First-principles data

At the r2SCAN on HSE06 geometries level, Cr(Al) in wurtzite AlN (charge -1, spin 2, about C3v symmetry, nucleus: Al with 4 N at 1.86 to 1.91 Å, 3.08 Å from the atom with the most spin, mean of 3 alike) (remark: the isotropic part lacks core polarization) shows an isotropic ²⁷Al hyperfine coupling a of 5.07 MHz and an axial ²⁷Al hyperfine coupling b (A∥ = a + 2b) of 0.56 MHz.

According to DD-PBE0 on HSE06 geometries, F on O's site next to F on O's site in theta-Al2O3 [C2/m] (charge +1, spin 1/2, on the O site with 3 Al at a mean 1.83 Å and the O site with 3 Al at a mean 1.79 Å, about C1 symmetry, nucleus: Al with 2 O at 1.76 to 1.77 Å and 2 F at 1.85 to 1.90 Å, with the most spin) (remark: this charge is never the stable one; the isotropic part lacks core polarization) has an isotropic ²⁷Al hyperfine coupling a of 764 MHz and an axial ²⁷Al hyperfine coupling b (A∥ = a + 2b) of 30.7 MHz.